Calculated properties

compound; symmetry; case; theory; remark; result
hydroxylated α-cristobalite SiO2(101) with 4.9 single silanols per nm²; -; "reaction O-SbI2* + H2O → O-SbI(OH)* + HI (co-reactant's ligand exchange; following O-H* + SbI3 → O-SbI2* + HI; the grafted Sb is bonded to one O of the surface), A = 1.63 nm² per surface cell"; r2SCAN+rVV10; -; lower bound on the magnitude of the imaginary frequency at the transition state 137 1/cm
bimolecular gas-phase abstraction step Br + Hf(CH3O)4 → Hf(CH3O)3(HCHO) + HBr; -; -; collision-limit rate theory on ωB97M-V//ωB97X-D3(BJ); "not checked against measurements; no saddle was found, and the real rate may be far lower"; "decadic logarithm of an upper limit on the reaction rate constant in cm³ per molecule per second at 100 °C in the high-pressure limit -11.1; decadic logarithm of an upper limit on the reaction rate constant in cm³ per molecule per second at 200 °C in the high-pressure limit -10.1; decadic logarithm of an upper limit on the reaction rate constant in cm³ per molecule per second at 300 °C in the high-pressure limit -9.7; decadic logarithm of an upper limit on the reaction rate constant in cm³ per molecule per second at 400 °C in the high-pressure limit -9.5"
Cd-doped wurtzite ZnO with Cd on 8.33% of cation sites; -; (0001) layer under equibiaxial strain of -3%, one Zn44Cd4O48 special quasi-random cell, domain-wall-free polarity inversion through the h-BN-like layered structure; r2SCAN+rVV10; -; "mean displacement of the anion sublattice relative to the cation sublattice 1.467 Å; average dynamical charge per anion along the switching path -1.93 e"
amorphous In-Zn oxide (In:Zn = 1:2); -; O atom (neighbours Zn at 1.93 Å (which has 5 O), Zn at 1.97 Å (4 O), Zn at 1.98 Å (4 O), Zn at 1.98 Å (4 O)), defect-free, quenched sample 3, 1 eV broadening, energy scale calibrated to ZnO's measured peak; r2SCAN with half a core hole; "not checked against measurements; a learned potential made the glass"; "O K-edge absorption intensity at the top of peak 1 of 4 (as a cross section) 1.13 Mb; O K-edge XANES peak height (absolute cross section, 2nd of 4 peaks) 0.72 Mb; O K-edge XANES peak cross-section (peak 3 of 4) 0.76 Mb; O K-edge XAS peak cross-section (peak 4 of 4) 0.61 Mb"
bare m-ZrO2(-111) surface; -; "Cl atom (in Cl3Ge; bonded to Ge, and to Zr of the surface; one of 2 alike) of reacted GeCl4 (split into Cl3Ge (on O and Zr) and Cl (on Zr)), adsorbate coverage of 0.75 per nm²"; r2SCAN ΔSCF on r2SCAN+rVV10 geometries; "its lab check passed, but had no case like this; other products may be lower"; Cl 2p3/2 binding energy (referenced to the vacuum level of the adsorbate-free surface, calibrated to one measured line) 205.37 eV
a-In-Ga-O (cation ratio In:Ga = 1:5); -; "Ga atom (bonded to 5 O; to 4 O without the defect; 3.85 Å from the defect) at an O vacancy (charge 0; the missing O was bonded to 3 Ga; nearest metals Ga at 1.4 Å, Ga at 1.8 Å, Ga at 2.2 Å, Ga at 3.4 Å and Ga at 3.4 Å)"; r²SCAN; "such values missed their lab check; a learned potential made the glass"; "C_Q(⁷¹Ga) -22.3 MHz; quadrupole asymmetry parameter η 0.17"
Ti2N; P42/mnm; gallium incorporated on the titanium sublattice; r²SCAN; not checked against measurements; dissolution energy of Ga with elemental bulk Ga and Ti as reference states 3.23 eV
amorphous InGaZnO_x (In/Ga/Zn molar ratio 10/1/1); -; "In atom (bonded to 5 O and 1 H; to 6 O without the defect; 2.16 Å from the defect) at an O vacancy holding one H (charge +1; as H on metal; the missing O was bonded to 2 In and 1 Ga; nearest metals In at 1.8 Å, In at 2.2 Å, Ga at 2.8 Å, In at 3.2 Å and In at 3.6 Å)"; r²SCAN; "not checked against measurements; a learned potential made the glass; without the cell's charged background, about 0.2 eV higher per unit of positive charge; with the core hole its sign may differ"; "initial-state In 1s core-level binding energy shift relative to the In average in the defect-free film 0.24 eV; In 1s binding energy shift without final-state effects, relative to the same atom in the absence of the defect 0.19 eV"
NH3 adsorbed on Ru(0001) precovered with 1.9 Me-amd per nm²; -; 1.59 nm² cell, Me-amd: N,N'-dimethylacetamidinate; optB88-vdW//rev-vdW-DF2; the same calculation in rev-vdW-DF2 missed its lab check on clean surfaces; adsorbate binding energy (negative = attractive) -0.96 eV
CH2C(O)CHCCCH adsorbed on Rh(100); -; -; rev-vdW-DF2; this method missed its lab check; formation energy referenced to gas-phase CH4, H2O and H2 5.83 eV
gaseous TiCl3(NH3); -; name: amminetrichlorotitanium; G0W0@ωB97X-D3(BJ)//ωB97X-D3(BJ); not checked against measurements; "EB of occupied level 13 (numbered from the HOMO, degenerate levels grouped) 24.3 eV; EB of occupied level 14 (numbered from the HOMO, degenerate levels grouped) 30.2 eV"
ZrF2 adsorbed at the Si-terminated ZrSi2(021) surface, indexed with c < a < b; -; -; rev-vdW-DF2; this method missed its lab check; formation energy w.r.t. Zr(s) + HF(g) + H2(g) -4.51 eV
tetragonal rutile SnO2; -; ruthenium incorporated on the tin sublattice, charge +1, spin 3/2, about D2h symmetry, nucleus: O with 3 Sn at 2.04 to 2.08 Å, 3.79 Å from the atom with the most spin, mean of 4 alike; HSE; -; "¹⁷O A-tensor eigenvalue of smallest magnitude -1.62 MHz; intermediate-magnitude principal value of the ¹⁷O hyperfine tensor -1.99 MHz; largest-magnitude principal value of the ¹⁷O hyperfine tensor -3.55 MHz; A_iso^core(¹⁷O) 0.58 MHz"
β-Si3N4(0001) with 6.0 Si-H and 6.0 NH per nm²; -; etch step (*N)2(*NH)SiH + H2O(g) → (*N)2SiH(OH)···*NH2 (H2O adding across the Si-N back bond (to *NH)), 1.50 nm² cell; r2SCAN+rVV10; -; "length of the newly formed Si–O bond in the product 1.72 Å; length of the newly formed N–H bond in the product 1.02 Å"
clean Al(111); -; Zr atom (bonded to 3 N and 5 C, and to Al of the surface) of intact adsorbed ZrCp(NMe2)3, adsorbate coverage of 0.91 per nm²; r2SCAN ΔSCF on r2SCAN+rVV10 geometries; "its lab check passed, but had no case like this; partly dissociated, with a bond stretched by over 18%; its calibration, in a metal, may not carry over; less sure for a transition metal in a compound"; EB(Zr 3d5/2) (EF = 0, calibrated to one experimental line) 180.74 eV
4H-SiC; -; zinc at an interstitial site, 4H, charge q = 0, n_def = 1 × 10²⁰ cm⁻³, isotropic average; r2SCAN + T-matrix and Boltzmann transport; this method missed its lab check; "kL (T = 200 K) 238 W m⁻¹ K⁻¹; kL (T = 400 K) 118 W m⁻¹ K⁻¹; kL (T = 600 K) 84.4 W m⁻¹ K⁻¹"
O vacancy with added F near the interface of amorphous Al2O3 on β-Ga2O3(-201); -; depth in a-Al2O3 = 3.1 Å, relative to interface 1; HISS; "one site in one model; not checked against measurements"; energy required to remove the F atom to a free neutral atom at fixed defect charge +1 7.54 eV
elementary step Mo(cyclo[CCHCHCHCHCH])(ads) → Mo(ads) + cyclo[CCHCHCHCHCH](ads) on the Mo(321) surface; -; -; harmonic transition-state theory on r2SCAN+rVV10//rev-vdW-DF2; "the same calculation in rev-vdW-DF2 missed its lab check on barriers; an adsorbate's ring lies on the surface, and has nearly left its metal; the barrier may be far too high, as the path may not begin at the reactant's lowest pose"; "log10 of the forward rate coefficient in s⁻¹ at 200 °C -2.2; log10 of the forward rate coefficient in s⁻¹ at 300 °C 0.3; log10 of the forward rate coefficient in s⁻¹ at 400 °C 2.2"
alpha-TeO2; P41212; vanadium incorporated on the tellurium sublattice; r²SCAN; this charge state isn't settled; QTAIM charge of the V atom with the defect in the -1 charge state 1.91 e
dissociation of adsorbed Al(C2H5)3Cl into Al(C2H5)3* and Cl* on Al-terminated NiAl(100); -; -; rev-vdW-DF2; this method puts whole depositions too far uphill; ΔEr (each adsorbed species calculated separately) -0.11 eV
baddeleyite-type HfO2; -; titanium–silicon complex (Ti_{Hf}–Si_{Hf}), charge -1, spin 1/2, about C1 symmetry, nucleus: Hf with 7 O at 2.05 to 2.25 Å, 3.33 Å from the atom with the most spin; r2SCAN on HSE06 geometries; "hardly checked against measurements for such a metal; the isotropic part lacks core polarization"; "isotropic component of the ¹⁷⁷Hf hyperfine tensor 10.0 MHz; dipolar ¹⁷⁷Hf hyperfine coupling constant T (A∥ = a_iso + 2T) -0.28 MHz"
a-Ga-Zn-O (cation ratio Ga:Zn = 1:1); -; "O vacancy holding one H (charge 0; as H on metal; the missing O was bonded to 1 Ga and 2 Zn; nearest metals Ga at 1.7 Å, Zn at 2.0 Å, Zn at 2.1 Å, Ga at 2.9 Å and Zn at 3.3 Å)"; r²SCAN; "not checked against measurements; a learned potential made the glass; it may ionize in a larger cell; this form is never the stable one in HSE06"; "standard deviation of the full EPR spectrum due to In, Ga and H hyperfine splittings 7.2 mT; square root of the second central moment of the full EPR spectrum due to In, Ga and H hyperfine interactions without the nucleus contributing most 5.6 mT; spin delocalization (participation ratio, fraction of the ~160-atom cell) 0.043"
Cl2/Pt(111), clean surface; -; coverage 0.94 per nm², reacted: split into 2 × Cl (on Pt), 1 Cl-Cl bond opened; RPBE; the same calculation in r2SCAN+rVV10 missed its lab check; reactive adsorption energy from the gas (negative if exothermic) -1.88 eV
initially bare Ir(100), after adsorbing 0.9 S per nm²; -; 1.18 nm² cell; r2SCAN+rVV10; -; N_broken (back bonds, per cell) 0